Relaxed structures from a DFT study of these cases:
- C on O's site with added H near the interface of amorphous SiO2 on amorphous InGaZnO4
- C on O's site near the interface of amorphous SiO2 on amorphous InGaZnO4

They can include metastable forms and reference structures, such as a clean host or a free molecule. Learned potentials proposed many of the starting structures, and made any amorphous part.

A periodic cell (CGa20HIn20O149Si35Zn20, charge +7), relaxed in r2SCAN:
246
Lattice="11 0 0 0 11 0 0 0 26.3236" pbc="T T T"
O 9.516 0.437 0.237
Zn 0.679 5.819 0.183
O 6.545 1.998 0.292
O 4.618 3.983 0.281
O 9.752 6.907 0.401
Ga 6.027 0.261 0.548
O 2.439 2.296 0.487
Zn 8.513 2.246 0.587
O 1.878 7.398 0.639
O 2.187 10.336 0.805
In 5.449 5.802 1.104
Zn 2.914 4.03 1.239
O 9.396 8.983 1.234
C 9.546 7.691 1.361
O 1.01 4.543 1.63
O 6.544 7.549 1.653
Ga 2.194 8.777 1.898
O 8.88 3.268 2.139
In 2.044 1.218 2.167
O 6.037 10.777 2.26
Ga 10.637 3.552 2.483
O 3.811 5.235 2.568
O 9.502 7.243 2.569
O 3.768 8.26 2.615
Zn 5.531 8.984 2.603
O 0.104 1.707 2.674
O 6.506 4.858 2.824
O 5.631 2.47 3.289
O 3.211 10.998 3.316
In 7.319 6.648 3.374
O 1.008 9.048 3.358
Zn 7.501 2.97 3.474
O 2.578 2.91 3.602
Ga 4.914 4.104 3.577
Zn 1.74 4.812 3.688
In 5.147 0.637 3.977
O 10.79 4.635 3.976
Zn 3.922 6.95 4.003
In 10.324 0.94 4.432
O 8.175 1.141 4.439
In 10.318 8.056 4.38
Ga 2.169 10.063 4.491
O 5.728 7.097 4.699
O 5.963 9.882 4.776
O 2.463 6.085 4.958
O 8.603 6.713 5.018
O 9.751 9.934 5.125
Zn 7.769 10.284 5.08
O 1.327 0.552 5.322
Ga 2.528 2.115 5.285
O 4.666 4.403 5.386
O 7.495 3.766 5.524
In 9.472 4.692 5.525
O 3.021 8.813 5.495
O 4.127 1.333 5.732
O 10.081 2.534 5.86
O 0.155 7.184 6.047
Zn 6.945 6.696 6.183
Zn 4.914 9.091 6.22
Ga 3.179 5.007 6.38
Ga 1.958 7.572 6.384
In 8.094 1.886 6.457
O 1.989 3.478 6.471
Ga 5.836 3.92 6.722
O 8.004 10.802 7.114
Zn 10.029 10.199 7.178
O 6.358 8.162 7.329
O 6.152 2.159 7.389
Zn 0.137 2.455 7.413
O 9.43 5.335 7.504
O 2.959 6.483 7.482
Ga 4.585 1.042 7.569
O 6.647 5.364 7.681
Ga 10.264 7.035 7.706
O 4.231 10.221 7.675
O 4.178 4.129 7.92
O 1.405 8.701 7.894
O 9.291 8.561 8.001
In 2.054 10.614 7.977
O 10.997 0.574 8.121
Ga 7.576 9.294 8.117
O 2.834 1.524 8.2
O 8.62 2.608 8.413
Ga 2.554 3.316 8.477
Ga 8.063 4.448 8.663
Zn 5.787 7.029 8.817
O 0.725 3.507 8.915
O 0.404 6.519 9.039
Ga 6.789 1.857 9.341
In 2.363 7.301 9.402
O 5.179 0.949 9.466
Zn 9.797 1.387 9.682
Ga 10.861 4.918 9.741
O 4.34 8.021 9.675
Zn 4.888 4.408 9.821
O 6.975 9.425 9.837
O 6.665 3.637 9.859
O 9.034 5.057 10.125
In 4.845 9.959 10.13
O 2.559 10.463 10.07
O 3.235 3.282 10.299
O 3.543 5.808 10.544
O 7.939 1.028 10.567
O 6.324 6.401 10.616
Zn 0.87 9.803 10.733
In 3.005 1.341 10.802
O 10.339 10.807 10.93
O 1.554 8.166 11.316
In 8.443 9.864 11.252
O 10.043 2.549 11.445
O 0.649 5.159 11.392
Ga 7.985 6.029 11.382
Ga 4.746 6.903 11.491
Zn 2.499 4.525 11.591
O 9.018 7.525 11.747
In 8.001 2.788 11.923
O 4.311 0.35 12.052
O 4.705 8.636 12.219
O 1.592 1.642 12.315
O 6.011 2.434 12.448
Ga 10.819 1.152 12.465
In 0.166 7.005 12.462
O 7.557 4.721 12.589
Zn 10.884 3.976 12.727
O 4.429 5.707 13.083
O 7.59 9.608 13.091
Si 5.096 1.262 13.162
In 2.749 8.901 13.161
O 2.247 4.336 13.549
O 10.195 5.543 13.639
O 2.116 6.949 13.595
O 9.888 10.988 13.566
In 5.811 4.148 13.745
Zn 8.515 7.947 13.725
Ga 5.768 9.223 13.746
O 1.335 10.223 13.805
O 10.428 8.391 13.87
O 5.915 0.162 14.004
O 8.299 2.142 14.039
O 4.204 2.298 14.041
Si 3.04 5.699 14.039
O 10.886 2.552 14.058
Zn 7.867 0.246 14.28
In 2.139 2.301 14.314
O 6.57 7.601 14.307
Si 10.847 9.878 14.342
O 4.1 9.171 14.725
Si 9.535 2.565 15.034
Si 9.784 5.511 15.217
O 6.346 5.092 15.405
O 8.577 6.604 15.398
O 9.25 4.04 15.583
O 3.476 5.706 15.567
Si 6.91 6.57 15.556
O 10.433 10.026 15.898
O 0.082 5.838 16.088
O 9.783 1.557 16.248
O 1.845 1.97 16.226
Si 4.023 9.627 16.313
O 5.41 10.421 16.448
O 7.917 10.846 16.396
O 2.723 10.507 16.624
Si 9.533 0.047 16.774
O 4.302 3.649 16.903
O 6.524 7.254 16.948
Si 3.576 5.081 17.078
O 4.116 8.336 17.244
Si 6.527 0.187 17.284
Si 2.38 0.95 17.336
O 6.227 1.777 17.277
O 2.058 4.963 17.621
Si 0.582 5.636 17.617
Si 4.904 2.522 17.899
Si 5.244 7.401 17.937
O 3.75 1.409 18.087
O 4.485 5.978 18.072
O 0.63 7.128 18.232
O 9.8 10.85 18.326
O 10.54 4.692 18.422
O 1.237 0.795 18.455
O 6.611 10.584 18.761
Si 10.816 0.789 19.206
O 10.032 2.204 19.256
O 5.33 3.208 19.297
O 5.846 8.066 19.291
O 2.645 8.219 19.598
Si 10.307 3.725 19.694
Si 1.185 7.522 19.686
Si 5.991 9.589 19.878
O 3.075 4.098 20.365
O 0.205 8.558 20.449
O 4.485 9.973 20.353
O 1.33 6.157 20.535
O 0.609 3.637 20.632
Si 4.655 3.92 20.566
O 9.111 4.318 20.649
O 0.066 0.186 20.676
O 5.22 5.419 20.824
Si 3.362 8.935 20.864
Si 1.737 4.689 21.019
O 6.928 9.774 21.174
Si 0.623 9.836 21.359
O 2.219 9.775 21.654
O 3.981 7.716 21.776
O 4.902 3.026 21.893
Si 4.941 6.448 22.025
Si 8.791 4.036 22.191
O 7.507 3.107 22.349
O 6.413 6.986 22.393
O 1.85 4.807 22.639
O 6.147 0.884 22.735
Si 6.8 10.411 22.659
Si 6.098 2.477 22.808
O 8.896 8.012 22.75
O 10.904 9.747 22.806
O 10.083 3.417 22.964
O 8.466 5.423 23.098
Si 7.787 6.936 23.156
O 8.35 10.571 23.188
O 4.32 5.584 23.306
Si 9.454 9.414 23.348
O 5.955 9.428 23.595
Si 2.923 4.933 23.802
O 5.795 2.988 24.334
Si 10.437 3.391 24.528
O 2.921 3.457 24.525
O 2.665 0.662 24.843
O 7.511 7.062 24.791
O 0.575 2.302 24.924
O 2.383 6.038 24.948
O 2.799 8.886 24.994
O 9.666 9.256 24.982
O 10.714 4.933 25.094
Si 2.181 2.181 25.193
O 9.041 3.117 25.317
In 6.005 8.516 25.342
In 8.639 5.346 25.395
Si 2.921 7.407 25.667
Si 3.062 10.343 25.703
Si 5.932 3.365 25.872
H 10.294 0.7 26.04
O 4.505 7.202 26.039
O 4.665 10.323 26.06
O 6.918 4.642 26.226
Si 8.951 9.916 26.223
O 7.346 10.025 26.215

A periodic cell (CGa20HIn20O149Si35Zn20, charge +5), relaxed in r2SCAN:
246
Lattice="11 0 0 0 11 0 0 0 26.3236" pbc="T T T"
O 6.806 4.473 0.004
Si 9.088 9.91 0.005
Zn 1.001 5.46 0.156
O 6.633 1.795 0.298
Zn 8.752 1.888 0.324
O 9.718 0.304 0.398
O 4.563 3.626 0.386
O 1.984 7.173 0.467
Ga 6.087 0.074 0.571
O 2.292 2.249 0.586
In 5.194 5.674 0.744
O 2.091 10.154 0.668
O 6.331 7.443 1.143
H 9.847 6.661 1.231
O 9.143 6.001 1.31
O 10.786 8.213 1.43
C 9.686 8.84 1.47
Ga 1.875 8.583 1.731
O 9.002 3.123 1.787
O 1.093 4.524 1.838
In 1.73 0.804 1.913
Zn 3.124 3.595 1.857
O 5.978 10.605 2.306
Ga 10.645 3.477 2.444
Zn 5.356 8.809 2.44
O 3.501 8.265 2.498
O 4.355 5.154 2.603
In 7.623 6.742 2.647
O 8.994 8.797 2.562
O 0.16 1.673 2.844
Zn 7.752 2.646 3.136
O 3.223 0.261 3.272
O 5.821 2.551 3.253
O 1.046 9.347 3.328
O 7.306 4.826 3.475
O 2.552 3.098 3.7
Zn 3.894 6.827 3.701
Ga 5.535 4.276 3.784
O 5.846 7.38 3.818
In 5.216 0.706 3.918
Zn 1.458 4.765 3.96
O 10.539 4.297 4.135
In 10.341 8.35 4.246
Ga 2.363 10.116 4.404
O 8.341 1.308 4.49
O 8.592 7.082 4.606
In 10.52 1.03 4.674
O 2.518 6.106 4.854
O 6.074 10.065 4.996
In 8.805 4.987 5.113
Zn 7.891 10.492 5.091
Ga 2.608 2.141 5.263
O 9.838 10.089 5.265
Zn 6.856 7.72 5.362
O 3.192 8.835 5.392
O 1.581 0.492 5.506
O 4.9 4.67 5.479
O 4.291 1.518 5.696
O 0.258 7.395 5.835
O 7.427 3.653 5.92
Ga 3.268 5.062 6.315
Ga 2.053 7.648 6.274
Zn 4.865 9.303 6.301
O 10.27 2.079 6.396
O 2.002 3.624 6.374
In 8.207 1.897 6.678
Zn 0.006 3.73 6.93
Ga 5.859 3.96 6.922
O 9.715 5.246 7.018
O 6.321 8.132 7.137
O 8.044 10.813 7.207
Zn 10.041 10.166 7.271
O 2.948 6.498 7.407
Ga 10.312 6.969 7.414
Ga 4.554 1.172 7.558
O 6.141 2.124 7.662
O 4.259 10.362 7.741
O 9.228 8.402 7.778
O 1.589 8.753 7.793
O 4.136 4.126 7.939
In 1.983 10.747 7.866
O 2.807 1.617 8.049
O 6.667 5.29 7.979
Ga 7.58 9.207 8.016
Ga 2.453 3.349 8.473
O 10.996 0.061 8.645
O 8.572 2.595 8.672
Zn 5.835 6.915 8.705
O 0.661 3.699 8.814
O 0.354 6.605 8.893
Ga 7.868 4.295 8.963
In 2.326 7.347 9.33
Ga 6.634 1.764 9.539
O 4.372 7.927 9.522
Zn 9.801 1.385 9.729
Ga 10.826 5.066 9.724
O 6.95 9.372 9.719
O 4.987 0.952 9.754
Zn 4.783 4.402 9.879
In 4.765 9.883 9.904
O 2.57 10.51 10.036
O 6.529 3.539 10.129
O 8.994 5.212 10.057
O 3.115 3.271 10.299
Zn 0.688 9.901 10.314
O 3.452 5.838 10.558
O 6.298 6.416 10.648
O 7.816 0.953 10.703
In 3.023 1.321 10.915
O 10.245 10.823 11.148
O 1.423 8.313 11.182
In 8.346 9.859 11.222
O 0.555 5.249 11.392
Ga 7.939 6.06 11.435
O 9.921 2.567 11.515
Ga 4.709 6.934 11.451
Zn 2.38 4.539 11.573
O 8.963 7.566 11.773
In 7.875 2.712 12.04
O 4.678 8.713 12.102
O 1.495 1.803 12.321
O 3.951 0.372 12.495
Ga 10.764 1.151 12.513
In 0.17 7.122 12.463
O 5.851 2.399 12.552
O 7.534 4.708 12.619
Zn 10.713 4.022 12.688
In 2.724 9.16 12.981
O 4.428 5.789 13.076
O 7.52 9.66 13.083
Si 4.948 1.294 13.399
O 2.218 4.457 13.532
O 2.155 7.111 13.5
O 10.176 5.623 13.648
O 9.821 0.086 13.732
Zn 8.482 8.016 13.725
Ga 5.714 9.257 13.699
In 5.728 4.181 13.776
O 1.271 10.326 13.818
O 10.386 8.463 13.893
Si 3.02 5.829 13.995
O 5.872 0.187 14.118
O 8.202 2.185 14.142
O 10.81 2.639 14.105
Zn 7.825 0.261 14.322
In 2.055 2.429 14.324
O 4.169 2.415 14.292
O 6.533 7.631 14.266
Si 10.812 9.941 14.39
O 4.052 9.181 14.662
Si 9.476 2.605 15.094
Si 9.743 5.562 15.218
O 6.311 5.14 15.412
O 8.536 6.657 15.405
O 3.431 5.76 15.54
Si 6.866 6.622 15.532
O 9.201 4.099 15.613
O 10.452 10.046 15.965
O 0.038 5.886 16.103
O 1.769 2.001 16.233
O 9.715 1.584 16.312
Si 3.979 9.61 16.256
O 7.898 10.814 16.447
O 5.405 10.309 16.508
O 2.727 10.558 16.552
Si 9.51 0.052 16.814
O 4.299 3.684 16.897
O 6.449 7.326 16.905
Si 3.552 5.106 17.041
O 6.171 1.735 17.209
O 3.99 8.313 17.192
Si 6.494 0.151 17.306
Si 2.348 0.968 17.307
O 2.036 4.947 17.583
Si 0.55 5.596 17.611
Si 4.891 2.527 17.864
Si 5.166 7.438 17.895
O 3.705 1.451 18.07
O 4.452 5.996 18.052
O 0.598 7.049 18.312
O 1.231 0.719 18.438
O 10.521 4.596 18.364
O 9.782 10.779 18.358
O 6.566 10.636 18.825
Si 10.831 0.685 19.227
O 5.783 8.104 19.241
O 10.032 2.092 19.264
O 5.409 3.17 19.253
Si 10.336 3.62 19.642
O 2.648 8.129 19.649
Si 1.195 7.417 19.755
Si 5.95 9.592 19.907
O 3.2 4.065 20.321
O 4.439 9.949 20.39
O 0.717 3.51 20.455
O 0.212 8.433 20.538
Si 4.779 3.874 20.553
O 9.17 4.195 20.626
O 1.379 6.046 20.587
O 0.113 0.066 20.685
O 5.363 5.369 20.814
Si 3.378 8.848 20.91
Si 1.81 4.547 20.953
O 6.871 9.674 21.222
Si 0.628 9.727 21.428
O 2.226 9.643 21.73
O 4.077 7.639 21.777
O 5.027 2.954 21.865
Si 5.027 6.358 22.046
Si 8.859 3.915 22.178
O 7.607 2.936 22.369
O 1.878 4.497 22.568
O 6.454 6.869 22.573
Si 6.814 10.293 22.73
O 6.156 0.771 22.78
Si 6.17 2.37 22.839
O 8.923 7.902 22.811
O 10.204 3.354 22.904
O 10.907 9.664 22.867
O 8.542 5.283 23.03
O 4.321 5.418 23.21
Si 7.895 6.749 23.235
O 8.377 10.463 23.199
Si 9.467 9.3 23.437
Si 2.924 4.797 23.719
O 6.014 9.33 23.724
O 5.835 2.874 24.367
Si 10.471 3.343 24.486
O 2.964 3.43 24.611
O 2.292 6.008 24.673
O 2.76 0.663 24.909
O 0.627 2.287 24.873
O 7.683 6.822 24.874
O 2.765 8.857 24.863
O 9.65 9.114 25.055
O 9.016 3.072 25.179
O 10.746 4.843 25.188
Si 2.193 2.16 25.27
Si 2.89 7.337 25.419
In 6.216 8.321 25.431
Si 3.1 10.257 25.646
In 8.662 5.143 25.737
O 4.469 7.041 25.66
Si 5.922 3.127 25.948
O 4.657 10.182 26.123
O 7.443 9.921 26.288

A periodic cell (CGa20HIn20O149Si35Zn20, charge +7), relaxed in r2SCAN:
246
Lattice="11 0 0 0 11 0 0 0 26.3236" pbc="T T T"
Si 9.233 9.945 0.023
O 6.823 4.495 0.077
Zn 1.044 5.481 0.062
O 6.722 1.831 0.373
Zn 8.868 1.849 0.361
Ga 6.13 0.104 0.477
O 10.005 0.269 0.533
O 2.224 2.123 0.497
O 4.577 3.61 0.497
O 2.007 7.319 0.508
O 2.224 10.12 0.539
In 5.207 5.703 0.804
H 9.537 6.817 1.052
O 9.199 5.921 1.21
O 9.484 8.754 1.247
O 6.476 7.434 1.31
In 1.213 0.653 1.542
O 1.204 4.536 1.711
O 9.001 3.15 1.788
Zn 3.053 3.384 1.786
Ga 2.35 8.685 1.753
O 5.881 10.641 2.172
Ga 10.664 3.658 2.349
C 8.965 8.931 2.426
O 3.845 8.268 2.621
O 4.644 5.233 2.727
In 7.632 6.313 2.672
O 0.179 1.865 2.817
O 8.428 9.967 2.8
Zn 5.713 8.835 2.854
O 2.945 0.337 2.969
Zn 7.712 2.552 3.045
O 1.087 9.314 3.072
O 9.096 7.876 3.237
O 5.811 2.534 3.289
In 4.936 0.713 3.651
O 2.727 3.364 3.702
Zn 1.565 4.96 3.838
Zn 4.119 6.796 3.795
O 7.488 4.623 3.867
O 10.608 4.75 3.869
Ga 5.54 4.185 3.952
O 6.195 7.16 4.139
Ga 2.219 10.376 4.319
In 10.776 8.381 4.397
In 10.355 1.046 4.523
O 8.187 1.252 4.473
O 5.804 10.048 4.697
Zn 7.72 10.337 4.774
O 2.615 6.232 4.878
Ga 2.433 2.302 5.159
O 9.932 10.068 5.183
O 1.347 0.734 5.285
In 9.163 4.411 5.301
O 2.892 9.084 5.416
O 4.035 1.388 5.477
O 4.973 4.694 5.641
O 10 2.564 5.897
Zn 6.377 6.549 5.943
O 0.269 7.218 5.953
Zn 4.769 9.314 6.135
Ga 3.229 5.12 6.348
O 2.058 3.652 6.424
Ga 2.05 7.748 6.396
O 7.429 3.675 6.47
In 7.97 1.689 6.62
O 7.908 10.627 6.894
O 9.35 5.394 7.116
O 6.057 8.161 7.059
Ga 4.335 1.012 7.249
Zn 9.945 10.14 7.197
Ga 5.726 3.914 7.309
O 3.042 6.62 7.443
Ga 10.24 6.956 7.532
O 5.936 1.825 7.576
Zn 10.754 2.495 7.643
O 6.559 5.652 7.706
O 9.166 8.419 7.737
O 4.118 10.262 7.745
Ga 7.44 9.1 7.829
O 1.407 8.734 7.924
O 2.757 1.564 8.044
O 4.031 4.255 8.042
O 10.882 0.546 8.078
In 1.831 10.71 8.162
Ga 8.108 4.387 8.278
O 8.841 2.533 8.429
Ga 2.437 3.324 8.454
Zn 5.578 6.99 8.697
O 0.657 3.576 8.935
O 0.311 6.47 8.933
O 6.398 3.624 9.358
In 2.204 7.28 9.43
Ga 6.327 1.785 9.488
O 6.81 9.246 9.551
O 4.217 7.918 9.693
Zn 9.536 1.182 9.764
Ga 10.742 4.949 9.772
O 8.883 5.085 9.826
In 4.742 9.858 9.858
O 4.839 0.876 10.025
Zn 4.684 4.518 10.01
O 2.297 10.574 10.24
O 3.106 3.279 10.317
O 7.622 0.958 10.499
O 9.942 10.405 10.502
O 5.978 6.084 10.618
O 3.195 5.85 10.769
Zn 0.606 9.748 10.868
In 3 1.354 11.026
Ga 7.748 5.833 11.143
In 8.219 9.47 11.085
O 1.516 8.173 11.335
O 9.858 2.452 11.45
O 0.323 5.136 11.513
Ga 4.559 6.936 11.522
O 8.541 7.399 11.631
Zn 2.152 4.357 11.666
In 7.829 2.361 12.049
O 4.758 8.726 12.155
O 5.77 2.43 12.44
O 7.773 4.467 12.429
O 1.616 2.157 12.457
Zn 9.93 4.256 12.645
O 3.809 0.435 12.711
Ga 10.899 1.583 12.717
In 0.48 6.953 12.714
In 2.886 9.288 13.096
O 7.598 9.654 13.054
O 4.563 5.835 13.169
O 9.858 0.208 13.383
Si 4.952 1.336 13.438
O 10.335 8.541 13.528
O 1.22 10.374 13.499
O 2.278 4.64 13.645
Zn 8.498 7.825 13.59
O 2.336 7.238 13.718
Ga 5.833 9.248 13.722
In 5.856 4.163 13.8
O 10.057 5.819 13.79
O 5.946 0.229 14.038
O 10.671 2.899 14.077
Si 3.199 5.918 14.121
Si 10.757 10.005 14.077
O 8.126 2.2 14.207
Zn 7.886 0.215 14.313
O 6.649 7.653 14.346
O 4.331 2.527 14.381
In 2.202 2.725 14.474
O 4.197 9.185 14.736
Si 9.403 2.701 15.134
O 6.504 5.157 15.372
Si 9.742 5.634 15.392
Si 6.951 6.664 15.63
O 9.13 4.17 15.706
O 3.612 5.8 15.656
O 8.611 6.767 15.664
O 10.403 10.098 15.654
O 9.795 1.613 16.24
O 0.132 5.827 16.151
O 1.787 2.038 16.254
Si 4.088 9.675 16.311
O 7.977 10.844 16.421
O 5.49 10.427 16.509
O 2.803 10.621 16.489
Si 9.605 0.061 16.693
O 4.475 3.753 17.002
O 6.422 7.308 16.98
Si 3.655 5.131 17.156
Si 6.607 0.191 17.344
Si 2.447 1.007 17.302
O 6.331 1.786 17.299
O 4.075 8.436 17.315
O 2.12 4.877 17.598
Si 0.65 5.561 17.669
Si 5.026 2.549 17.936
O 3.828 1.471 18.016
Si 5.193 7.487 18.015
O 4.435 6.072 18.205
O 9.996 10.746 18.195
O 0.738 7.032 18.322
O 10.594 4.59 18.417
O 1.378 0.765 18.472
O 6.683 10.617 18.839
Si 10.934 0.673 19.174
O 10.104 2.064 19.224
O 5.876 8.118 19.342
O 5.474 3.114 19.378
Si 10.354 3.591 19.672
O 2.75 8.154 19.679
Si 1.317 7.404 19.774
Si 6.053 9.624 19.966
O 3.194 3.915 20.368
O 4.538 9.989 20.433
O 0.142 0.016 20.624
O 0.689 3.516 20.559
Si 4.773 3.805 20.649
O 9.132 4.141 20.608
O 1.522 6.016 20.568
O 0.314 8.386 20.569
O 5.295 5.326 20.884
Si 3.464 8.891 20.939
Si 1.845 4.51 20.996
O 6.974 9.751 21.276
Si 0.701 9.721 21.412
O 2.298 9.699 21.723
O 4.138 7.68 21.827
O 4.999 2.911 21.986
Si 5.059 6.377 22.081
Si 8.839 3.918 22.174
O 7.572 2.974 22.427
O 6.53 6.854 22.507
O 1.93 4.546 22.617
Si 6.926 10.3 22.81
O 6.216 0.754 22.947
Si 6.174 2.357 22.94
O 10.182 3.326 22.868
O 8.997 7.921 22.878
O 10.995 9.677 22.86
O 8.583 5.295 23.06
Si 7.931 6.78 23.243
O 4.37 5.491 23.311
O 8.491 10.501 23.266
Si 9.571 9.323 23.464
Si 2.981 4.818 23.768
O 6.215 9.236 23.769
Si 10.507 3.297 24.432
O 5.846 2.882 24.466
O 3.017 3.44 24.64
O 0.674 2.229 24.741
O 2.833 0.657 24.772
O 2.348 6 24.79
O 2.869 8.837 24.753
O 7.697 6.819 24.887
O 10.772 4.791 25.132
O 9.822 9.166 25.092
Si 2.23 2.128 25.179
O 9.079 2.982 25.184
Si 2.942 7.381 25.454
In 6.316 8.336 25.55
Si 3.208 10.26 25.499
In 8.668 5.082 25.632
O 4.515 7.107 25.787
Si 5.945 3.14 26.041
O 4.771 10.196 25.951
O 7.608 10.062 26.264

A periodic cell (CGa20HIn20O149Si35Zn20, charge +7), relaxed in r2SCAN:
246
Lattice="11 0 0 0 11 0 0 0 26.3236" pbc="T T T"
Zn 1.091 5.579 -0.002
Si 9.431 9.916 0.044
O 7.808 9.909 0.179
O 6.832 1.771 0.401
O 2.089 7.321 0.427
Zn 8.914 1.851 0.524
O 2.262 2.187 0.49
O 2.227 10.19 0.485
Ga 6.329 0.021 0.571
O 4.706 3.466 0.551
O 10.086 0.255 0.708
In 5.405 5.547 0.935
O 10.207 8.669 0.941
H 9.436 6.823 1.003
O 9.146 5.945 1.294
O 6.512 7.438 1.297
In 1.223 0.739 1.514
Zn 2.942 3.624 1.633
Ga 2.296 8.717 1.625
O 1.101 4.631 1.692
O 8.92 3.185 1.924
C 10.445 8.614 2.212
O 6.124 10.588 2.319
Ga 10.579 3.761 2.38
O 3.921 5.331 2.442
Zn 5.644 8.745 2.602
O 3.705 8.486 2.65
O 0.623 8.84 2.663
O 0.235 1.994 2.798
O 6.53 4.749 2.793
In 7.645 6.483 2.831
O 2.718 0.171 3.037
Zn 7.365 2.887 3.037
O 9.485 8.291 2.974
O 5.524 2.484 3.49
In 4.802 0.609 3.55
Ga 4.84 4.172 3.656
Zn 1.562 5.122 3.698
Zn 3.951 6.928 3.732
O 2.796 3.444 3.751
O 10.645 4.727 3.956
O 5.881 7.344 4.051
O 8.094 1.382 4.313
In 10.2 1.22 4.387
Zn 7.537 10.592 4.831
Ga 2.363 10.747 4.771
O 2.477 6.363 4.874
O 8.376 6.557 4.86
O 5.71 10.292 4.939
In 9.661 8.183 5.09
O 9.599 10.235 5.109
Ga 2.274 2.456 5.206
O 1.087 0.938 5.374
O 4.788 4.871 5.429
O 3.672 1.143 5.459
In 9.305 4.693 5.524
O 2.828 9.155 5.459
O 7.317 3.846 5.791
Zn 6.574 6.705 5.767
O 9.91 2.651 5.915
O 0.128 7.165 6.058
Zn 4.729 9.239 6.197
Ga 3.149 5.259 6.332
Ga 1.876 7.808 6.302
In 7.868 1.955 6.438
O 1.985 3.78 6.463
Ga 5.727 4.069 6.86
O 6.154 8.144 7.068
Zn 9.826 10.471 7.125
O 7.833 10.901 7.063
Ga 4.35 1.07 7.251
O 5.872 2.129 7.446
O 2.878 6.721 7.421
O 9.137 8.524 7.4
O 9.409 5.361 7.508
Zn 10.665 2.636 7.646
O 6.601 5.516 7.731
Ga 10.244 7.024 7.721
O 4.183 10.323 7.749
Ga 7.423 9.264 7.825
O 4.094 4.304 7.925
O 1.302 8.851 7.878
O 2.729 1.624 7.992
O 10.794 0.677 8.219
In 1.793 10.789 8.196
O 8.616 2.689 8.355
Ga 2.459 3.399 8.42
Ga 7.986 4.484 8.636
Zn 5.737 7.021 8.723
O 0.652 3.652 8.914
O 0.277 6.667 9.151
Ga 6.455 1.843 9.421
In 2.269 7.401 9.392
O 4.29 8.001 9.596
O 6.95 9.331 9.591
Zn 9.573 1.347 9.764
O 6.529 3.637 9.791
Ga 10.76 5.016 9.786
O 4.919 0.957 9.853
Zn 4.782 4.521 9.863
In 4.792 9.923 9.882
O 8.929 5.089 10.117
O 3.147 3.312 10.248
O 2.427 10.59 10.189
O 7.735 1.01 10.492
O 3.389 5.885 10.592
O 6.188 6.355 10.586
In 3.08 1.401 10.992
Zn 0.787 9.877 11.006
O 10.181 10.788 10.966
In 8.323 9.724 11.15
O 1.571 8.213 11.341
O 0.532 5.19 11.448
Ga 7.849 6.019 11.376
O 9.857 2.548 11.474
Ga 4.667 6.953 11.49
Zn 2.372 4.514 11.574
O 8.825 7.56 11.687
In 7.808 2.698 11.956
O 4.748 8.726 12.146
O 1.498 1.903 12.319
Ga 10.765 1.266 12.532
O 5.811 2.367 12.452
O 3.888 0.384 12.605
O 7.463 4.668 12.563
In 0.332 7.017 12.608
Zn 10.581 4.042 12.693
O 7.558 9.692 13.047
O 4.468 5.816 13.099
In 2.867 9.153 13.133
Si 4.972 1.298 13.413
O 2.26 4.497 13.543
O 9.832 0.091 13.615
O 1.229 10.29 13.56
O 10.139 5.641 13.688
O 2.217 7.135 13.684
Zn 8.497 7.96 13.661
Ga 5.809 9.25 13.728
In 5.737 4.161 13.813
O 10.373 8.461 13.785
O 5.901 0.2 14.13
O 8.196 2.2 14.099
O 10.79 2.658 14.072
Si 3.099 5.825 14.061
Zn 7.852 0.272 14.321
In 2.101 2.513 14.326
O 4.251 2.481 14.294
O 6.63 7.62 14.271
Si 10.81 9.941 14.273
O 4.189 9.126 14.743
Si 9.456 2.615 15.077
Si 9.771 5.558 15.287
O 6.415 5.129 15.402
O 8.606 6.68 15.498
O 9.201 4.093 15.632
O 3.555 5.678 15.579
Si 6.938 6.616 15.559
O 10.535 10.065 15.855
O 0.117 5.809 16.113
O 1.854 1.996 16.2
O 9.758 1.572 16.253
Si 4.084 9.6 16.329
O 7.986 10.779 16.422
O 2.812 10.558 16.497
O 5.497 10.314 16.567
Si 9.599 0.037 16.763
O 4.45 3.645 16.947
O 6.462 7.322 16.903
Si 3.649 5.035 17.09
Si 2.449 0.965 17.274
O 6.313 1.695 17.326
O 4.053 8.322 17.282
Si 6.625 0.107 17.364
O 2.118 4.839 17.577
Si 0.655 5.544 17.627
Si 5.007 2.484 17.932
Si 5.22 7.402 17.944
O 3.805 1.412 18.051
O 4.503 5.963 18.099
O 0.783 7.012 18.276
O 9.904 10.775 18.297
O 1.326 0.73 18.391
O 10.597 4.611 18.422
O 6.766 10.527 18.854
Si 10.93 0.7 19.181
O 10.126 2.099 19.23
O 5.454 3.124 19.345
O 5.896 8.015 19.281
Si 10.396 3.614 19.685
Si 1.322 7.398 19.738
O 2.811 8.032 19.678
Si 6.088 9.508 19.926
O 4.572 9.924 20.332
O 3.264 4.128 20.374
O 0.353 8.484 20.43
O 0.762 3.52 20.532
O 0.236 0.1 20.638
Si 4.833 3.871 20.625
O 1.393 6.055 20.633
O 9.184 4.135 20.653
O 5.493 5.34 20.892
Si 3.526 8.829 20.895
Si 1.859 4.568 21.006
O 6.941 9.518 21.287
Si 0.782 9.756 21.341
O 2.372 9.663 21.666
O 4.251 7.671 21.815
O 5.014 2.94 21.949
Si 5.176 6.373 22.093
Si 8.874 3.898 22.21
O 7.576 3 22.493
O 1.958 4.527 22.628
O 6.233 0.706 22.653
O 6.588 6.872 22.684
Si 6.971 10.268 22.731
O 0.081 9.672 22.782
Si 6.171 2.291 22.865
O 10.194 3.264 22.913
O 9.068 7.946 22.863
O 8.555 10.55 23.037
O 8.673 5.292 23.078
O 4.435 5.46 23.259
Si 8.058 6.78 23.291
Si 9.628 9.395 23.346
Si 3.043 4.829 23.741
O 6.351 9.384 23.922
O 5.795 2.565 24.445
Si 10.593 3.245 24.46
O 0.802 2.2 24.689
O 3.107 3.484 24.663
O 2.434 6.039 24.73
O 3.023 0.695 24.808
O 3.094 8.85 24.798
O 7.927 6.847 24.948
O 9.886 9.389 24.961
O 10.837 4.764 25.136
Si 2.347 2.145 25.168
O 9.23 2.901 25.305
Si 3.118 7.356 25.44
Si 3.349 10.288 25.546
In 6.426 8.239 25.561
In 8.743 5.018 25.687
O 4.653 6.987 25.815
Si 5.987 3.015 25.967
O 6.825 4.423 26.082
O 4.864 10.199 26.148
